Q: What does r2SCAN+rVV10 give for Pca2₁ HfO2 (clamped to the polar phase's (101) plane at 0% biaxial strain, in its own lowest orientation)?
A: The volume per cation is 33.10 Å3 and the σ∥ (mean in-plane stress, tensile positive) is 0.0 GPa.

Task: estimate the r²SCAN result for an O atom (bonded to 2 Ga and 1 Zn at 1.84 to 2.03 Å) in amorphous oxide with a metal composition of In:Ga:Zn = 1:3:2 (defect-free, quenched sample 5) (remark: such values missed their lab check; a learned potential made the glass).
Answer: nuclear quadrupole coupling constant C_Q of ¹⁷O 3.77 MHz and asymmetry parameter η of the electric field gradient tensor 0.46

Task: estimate the r2SCAN ΔSCF result for C on Si's site next to Sb on Si's site in diamond cubic Si (space group Fd-3m) (charge -1, atom: Si with 3 Si at 2.32 to 2.34 Å and 1 Sb at 2.56 Å, 2.6 Å from the defect) (remark: such values missed their lab check; one k-point can split like atoms by about 0.3 eV; the frozen core may make Si's shifts 10 to 20% too large).
Answer: Si 2p core-level shift (CLS) referenced to the ideal bulk crystal -0.30 eV, Si 2p BE shift due to initial-state effects, relative to the perfect lattice -0.19 eV and screening contribution to the Si 2p binding-energy shift with respect to the pristine crystal -0.11 eV

Q: What does LAK + Boltzmann transport with a constant relaxation time give for ScPdSi (space group Pnma, No. 62) (r2SCAN structure, axes b < a < c) (remark: the same calculation in r2SCAN missed its lab check on Hall coefficients for a constant mean free path; so anisotropic that a polycrystal's value can lie far from the mean)?
A: The ordinary low-field Hall coefficient RH for B ∥ a at 295 K (negative for electrons) is 5.16 ×10⁻¹⁰ m³/C, the ordinary low-field Hall coefficient RH for B ∥ b at 295 K (negative for electrons) is 2.88 ×10⁻¹⁰ m³/C, the ordinary Hall resistivity per unit field ρH/B at 295 K for weak B along c (negative for electron-like conduction) is 4.49 ×10⁻¹⁰ m³/C and the 295 K ordinary Hall coeff. (low field, avg. over directions, − for electrons, + for holes) is 4.17 ×10⁻¹⁰ m³/C.

Task: estimate the PBEsol on HSE06 geometries result for a defect pair of a P-for-Ge substitution and the Si vacancy (P_Ge–V_Si) in zinc blende Si0.5Ge0.5 (an ordered alloy, charge -2, spin 1/2, about Cs symmetry, nucleus: Si with 4 Ge at 2.40 to 2.44 Å, 4.44 Å from the atom with the most spin, mean of 2 alike) (remark: rough, as it's sensitive to the k-mesh; the isotropic part lacks core polarization).
Answer: isotropic hyperfine interaction with the ²⁹Si nucleus -7.74 MHz and axial spin-dipolar term b of the ²⁹Si A-tensor (A∥ = a_iso + 2b) -1.79 MHz

Task: estimate the LAK ΔSCF on r2SCAN geometries result for an N atom (bonded to 1 Al at 2.04 Å and 5 Ti at 2.07 to 2.23 Å; bonded to the added Al; 1.0 Å into the electrode from the electrode's outer plane that the polarization points towards) at Al on Ti's site (in the electrode's outer plane that the polarization points towards) in a stack of TiN(111)/o-Hf0.5Zr0.5O2/TiN(111) capacitor with 5.6 excess O atoms/nm² (remark: atoms' shifts narrowly missed their lab check; one small model of the interface; the oxide has a head-to-head domain wall).
Answer: N 1s BE (vs. EF, calibrated to one measured line) 397.30 eV and N 1s binding energy shift with respect to the average peak position within the electrode without the defect 0.40 eV

Q: What does HSE06 on r2SCAN geometries give for MgO (space group Fm-3m, No. 225) (in shear on (001) along [110], other stresses relaxed) (remark: on a coarse k-mesh that may miss the band edges)?
A: The Eg at σ_max(r2SCAN) is 5.04 eV.

Q: What does r2SCAN-D4//ωB97X-D3(BJ) give for the gas-phase dissociative ionization e⁻ + GeCl(OH)3 → GeCl(OH)2⁺ + OH + 2 e⁻ (remark: not checked against measurements)?
A: The thermodynamic threshold energy at 0 K is 12.23 eV.